1. tetragonal C2Y, ε_biax = +2% in the (001) plane, all other strains zero: DFT (PBEsol) lowest optical phonon at the zone centre (negative if imaginary) 305.7 cm⁻¹
2. rhombohedral ordered HgSe0.4Te0.6 in R3m, uniaxial strain ε = +1.5% along [1-100]: Stillinger-Weber (force field) lowest optical phonon at the zone centre (negative if imaginary) 22.48 cm⁻¹
3. orthorhombic VCu2 intermetallic in Immm: HSE06 hybrid DFT lowest optical phonon at the zone centre (negative if imaginary) 116.8 cm⁻¹
4. tetragonal NbAu4 intermetallic in I4/m: DFT (PBEsol) lowest optical phonon at the zone centre (negative if imaginary) 82.38 cm⁻¹